DFT results

Ag2CdSiSe2Te2 (space group C2), Tl substituting for Cd, 1 in 4
functional: HSE
calculated HOMO-LUMO gap: 0.000 eV

stannite SnCdCu₂Se₄, point defect Pd_Sn, 1/4 substitution
functional: HSE
calculated HOMO-LUMO gap: 0.000 eV

α-AgGaO2 (space group R-3m), V substituting for Ag, 1 in 7
functional: HSE
calculated HOMO-LUMO gap: 0.240 eV
net spin magnetisation per cell: 2 μ_B
maximum local spin moment: 1.907 μ_B

orthorhombic PdGeS (space group Pca2₁), neutral point defect Vac_S, 24-site supercell
functional: HSE
calculated HOMO-LUMO gap: 0.165 eV

tetragonal Ga₂HgPo₄ (space group I4̄)
functional: rMS-RPBEl
calculated HOMO-LUMO gap: 0.000 eV

monoclinic ordered In₀.₅Ga₀.₅P₀.₂₅As₀.₇₅ (space group Pm), point defect Mg_Ga (next to 3 As and 1 P), 12.5% Mg-doped
functional: GGA-PBEsol
calculated HOMO-LUMO gap: 0.000 eV

trigonal SnAl₂CdO₆ (space group P3̄m1), point defect Ag_Cd, 1/4 substitution
functional: LDA
calculated HOMO-LUMO gap: 0.000 eV

wurtzite BP (space group P6₃mc), neutral point defect Pᵢ, 36-site supercell
functional: AM05
calculated HOMO-LUMO gap: 0.000 eV

GaBiO4 (space group Cmmm)
functional: PBEsol+D3(BJ)
remark: doubtful: the k-points may have missed a band edge, or a crossing of bands
calculated HOMO-LUMO gap: 0.126 eV

Ca2CdI6 (space group P-31m), neutral Ca interstitial, 27-atom cell
functional: HSE06+D3(BJ)
calculated HOMO-LUMO gap: 0.000 eV

monoclinic Fe₂Cs₄O₅ (space group C2/c), point defect Zn_Fe, 1/8 substitution
functional: HSE
remark: not the ground state
calculated HOMO-LUMO gap: 1.687 eV
net spin magnetisation per cell: 34 μ_B
maximum local spin moment: 3.863 μ_B

monoclinic HgCd₂O₃ (space group Cm), neutral point defect Vac_Hg, 30-site supercell
functional: r²SCAN
remark: doubtful: the moment doesn't fit the electron count, so bands are partly filled on this k-mesh
calculated HOMO-LUMO gap: 0.000 eV